## a Si dangling bond (backed by three O) with Sb in place of the Si near the interface of SiO2 on Si0.75Ge0.25(110) strained to Si, 4.3 Å into the amorphous SiO2 from interface 2
HSE06 results
remark: one site in one model; shallow levels aren't counted
charge state with the lowest formation energy at every Fermi level in the Si0.75Ge0.25 gap: 0.00 e